Compound	System	Theory	⁶⁹Ga quadrupole coupling constant [MHz]	net spin within the atom's Voronoi cell [electrons]
GaN	Co_{i}, charge +2, spin 3/2, about C3v symmetry, nucleus: Ga with 4 N at 1.94 to 1.98 Å, 3.82 Å from the atom with the most spin, mean of 3 alike	r2SCAN on HSE06 geometries	8.58	0.002